First-principles data

r2SCAN run on Cu9Al2Ge (P4/mmm) finished: hyperbolic bandwidth = 0.00 eV, absorptive part ε_2 of the interband dielectric function averaged from 800 to 2500 nm = 23
r2SCAN run on Mg8Pt2In (C2/m) finished: E_form = -0.43 eV per atom
r²SCAN+rVV10 run on Pb4MnS5 (I4) finished: magnitude of the spin contribution to the manganese magnetic moment in the presence of SOC = 4.32 Bohr magnetons
r2SCAN run on MnAg2Zn4 (Cmmm) finished: E_form = -0.01 eV per atom
r2SCAN run on LaCo2Al2B (P4/mmm) finished: real part of the dielectric constant at a wavelength of 633 nm = 5.7, optical dielectric constant (imaginary part, 633 nm) = 13
r2SCAN run on YScGa (Pnma) finished: spontaneous magnetization = 0.18 T, spin polarization of the density of states at the Fermi level = 70 %
r2SCAN run on Ba3GaO5 (I4/mcm) finished: spontaneous magnetization = 0.075 T, spin polarization of the density of states at the Fermi level = -100 %
r2SCAN run on CrFe2B4 (Immm) finished: CIELAB lightness = 75, color coordinate a* = 2, CIELAB b* = 1, colour coordinate C* (CIELAB) = 3
r2SCAN run on La2FeCo3 (Cm) finished: V_zz at the Fe nucleus = -4.15 ×10²¹ V/m², EFG asymmetry (Fe) = 0.05
r²SCAN+rVV10 run on C7H19Cl2IrOP2 (Pc) finished: 3p-projected electron count per P site in the occupied bands = 2.4, band center ε_3p − E_VBM of occupied P states = -3.46 eV, 2p-projected electron count per O site in the occupied bands = 4.4, band center ε_2p − E_VBM of occupied O states = -5.73 eV, 3p-projected electron count per Cl site in the occupied bands = 5.6, band center ε_3p − E_VBM of occupied Cl states = -1.25 eV
r2SCAN run on Pd6Ag5S (Immm) finished: density of states at the Fermi energy = 0.33 per eV per atom
r2SCAN run on Ba2ZnRuO6 (Fm-3m) finished: magnetic moment on the ruthenium atom = 1.06 Bohr magnetons, magnetic moment on the oxygen atom = 0.08 Bohr magnetons
r2SCAN run on Co2Ni4Cu (R-3m) finished: normalized volume derivative of the magnetic moment, (V/M)(dM/dV) = 0.61, K = 209 GPa
r2SCAN run on NaPF6·H2O (Pnna) finished: magnitude of the H quadrupole coupling constant = 0.286 MHz, highest H NQR frequency = 0.223 MHz, V_zz at the P nucleus = 0.30 ×10²¹ V/m², EFG asymmetry (P) = 0.78, V_zz at the O nucleus = -15.2 ×10²¹ V/m², EFG asymmetry (O) = 0.79
r2SCAN run on Sc2Ga2Sn (P4/mbm) finished: interband contribution to ε_2 at 3 eV = 14, interband contribution to ε_2 at 5 eV = 9.6
r2SCAN run on MgHf3Pd12 (P4/mmm) finished: plasma energy ħω_p = 3.46 eV, rms band velocity at the Fermi level = 5.04 ×10⁵ m/s, figure of merit ρ_0λ = 23.5 ×10⁻¹⁶ Ω m², minimum plasma frequency = 2.65 eV, largest intraband plasma frequency = 3.79 eV, ρλ product along the best axis = 19.4 ×10⁻¹⁶ Ω m²